{"formula": "Ta₇Mo", "sg": "Cmmm, orthorhombic", "xc": "EAM (force field)", "lowest zone-center optical phonon frequency (negative if imaginary) [cm⁻¹]": 84.01}
{"formula": "Ca₄CdAs", "sg": "P4/mmm, tetragonal", "xc": "PET-OMat-S (machine-learned potential)", "volume per atom [A^3/atom]": 33.1}
{"formula": "AgCu₂AsS₄", "sg": "Pmn2₁, orthorhombic", "xc": "MACE-MPA-0 (machine-learned potential)", "volume per atom [A^3/atom]": 20.0}
{"formula": "wurtzite-derived zinc silicon nitride", "xc": "LDA", "remark": "doubtful: it includes the strain energy of another functional's geometry", "ΔHf [eV atom⁻¹]": -1.15}
{"formula": "NbPdPt", "sg": "Imm2", "case": "on the lattice of NbCoPd", "xc": "r2SCAN+rVV10", "theoretical band gap [eV]": 0.00}
{"formula": "ZrSnSSe₃", "sg": "P3m1, trigonal", "xc": "HSE06+D3", "theoretical lowest direct band-gap energy E_dir [eV]": 1.746}
{"formula": "MgHg₄STe₄", "sg": "I4̄m2, tetragonal", "case": "(001)-plane biaxial strain: +1.5%, cell clamped out of plane", "xc": "N12", "strain energy [meV atom⁻¹]": 3.484, "direction-averaged in-plane stress σip (positive for tension) [GPa]": 1.192}
{"formula": "Cu₃InFe₂S₆", "sg": "C2, monoclinic", "xc": "PBEsol+DMFT", "remark": "not the ground state", "theoretical band gap [eV]": 0.00}